{"formula": "trigonal CoCu3Al4", "sg": "P3m1", "xc": "PBEsol", "mass density [g/cc]": 5.592, "mean NN distance [angstrom]": 2.538, "lattice constant a [angstrom]": 2.699, "lattice parameter c [angstrom]": 16.82, "mean bond length between the Al site and its 12 nearest neighbours [angstrom]": 2.707}
{"formula": "cubic PbTiO3", "sg": "Pm-3m", "case": "lattice parameters set to PbZrO3 values", "xc": "PBEsol0", "computed energy gap [eV]": 3.52}
{"formula": "rhombohedral PbSi9", "sg": "R3m", "case": "at 2 GPa", "xc": "r2SCAN", "atomic volume [Å³/atom]": 21.2}
{"formula": "zinc-blende MgO", "experiment": "MgO (periclase, Fm-3m): bulk modulus 160.3 GPa", "xc": "r²SCAN+D4", "bulk modulus B [GPa]": 131}